{"compound": "TbSnO3Cl", "space_group": "C2/m", "method": "r2SCANh", "electronic permittivity": 3.51, "lowest optical vibration at Γ [cm⁻¹]": 80, "highest vibration at Γ, with the longitudinal shift [cm⁻¹]": 734}
{"compound": "La2ReO5", "space_group": "#87", "method": "HSE06", "electronic permittivity": 4.54, "lowest optical vibration at Γ [cm⁻¹]": 100, "highest vibration at Γ, with the longitudinal shift [cm⁻¹]": 791}
{"compound": "MgGaF5", "space_group": "#20", "method": "r2SCAN0", "electronic permittivity": 2.03, "lowest optical vibration at Γ [cm⁻¹]": 118, "highest vibration at Γ, with the longitudinal shift [cm⁻¹]": 684}
{"compound": "double perovskite NiMnSc2O6", "method": "HSE06, on the structure from r2SCAN+U", "electronic permittivity": 5.52}
{"compound": "CrVO4-type InPO4", "method": "HSE06", "electronic permittivity": 2.92, "lowest optical vibration at Γ [cm⁻¹]": 90, "highest vibration at Γ, with the longitudinal shift [cm⁻¹]": 1219}
{"compound": "Zn2Sn2AsP3", "space_group": "#5", "method": "r2SCANh", "electronic permittivity": 10.21, "lowest optical vibration at Γ [cm⁻¹]": 81, "highest vibration at Γ, with the longitudinal shift [cm⁻¹]": 361}
{"compound": "In2V2O7", "space_group": "C2/m", "method": "HSE06, on the structure from r2SCAN+U", "electronic permittivity": 7.98}
{"compound": "Mg2Nb2O7", "space_group": "#12", "method": "r2SCAN", "electronic permittivity": 3.51, "lowest optical vibration at Γ [cm⁻¹]": 5, "highest vibration at Γ, with the longitudinal shift [cm⁻¹]": 1011}
{"compound": "SbO(PO4)", "space_group": "#15", "method": "HSE06", "electronic permittivity": 2.91, "lowest optical vibration at Γ [cm⁻¹]": 56, "highest vibration at Γ, with the longitudinal shift [cm⁻¹]": 1224}
{"compound": "K2TeS2", "space_group": "#36", "method": "r2SCAN", "electronic permittivity": 5.71}
{"compound": "baddeleyite-type NbON", "method": "r2SCANh", "electronic permittivity": 8.62, "lowest optical vibration at Γ [cm⁻¹]": 154, "highest vibration at Γ, with the longitudinal shift [cm⁻¹]": 826}
{"compound": "Mg3TeO6", "space_group": "R-3", "method": "r2SCAN", "electronic permittivity": 3.12, "lowest optical vibration at Γ [cm⁻¹]": 152, "highest vibration at Γ, with the longitudinal shift [cm⁻¹]": 802}
{"compound": "Zn3Al2Te6", "space_group": "#5", "method": "HSEsol", "electronic permittivity": 7.36, "lowest optical vibration at Γ [cm⁻¹]": 53, "highest vibration at Γ, with the longitudinal shift [cm⁻¹]": 360}
{"compound": "AgZn2BO4", "space_group": "#121", "method": "r2SCANh", "electronic permittivity": 4.01, "lowest optical vibration at Γ [cm⁻¹]": 89, "highest vibration at Γ, with the longitudinal shift [cm⁻¹]": 994}
{"compound": "SrCa3La2Sb2O12", "space_group": "P1", "method": "r2SCANh", "electronic permittivity": 3.65, "lowest optical vibration at Γ [cm⁻¹]": 90, "highest vibration at Γ, with the longitudinal shift [cm⁻¹]": 709}
{"compound": "Li5MnF8", "space_group": "#65", "method": "HSE06, on the structure from r2SCAN+U", "electronic permittivity": 2.04}